Calculations on gaseous PdH2 (name: palladium dihydride) with ωB97M-V//ωB97X-D3(BJ) (remark: not checked against measurements; a species has a lower, rearranged form) yield a vertical IP of 9.24 eV, an adiabatic IP (cation undergoes rearrangement) of 6.51 eV, a vertical electron affinity (VEA) of 2.06 eV and an adiabatic electron affinity of 2.28 eV.